Mo(CH2CHCH2)(CO)2 on the (110) surface of molybdenum by rev-vdW-DF2 -> net Bader charge on the adsorbate -2.50 e, work function change on adsorption (one adsorbate per 1.12 nm²) -0.43 eV, highest harmonic wavenumber of the adsorbate 3063 cm-1
CHCHCHC on the (10-11) surface of ruthenium by rev-vdW-DF2 -> net Bader charge on the adsorbate -1.00 e, work function change on adsorption (one adsorbate per 0.93 nm²) -0.53 eV, highest harmonic wavenumber of the adsorbate 3039 cm-1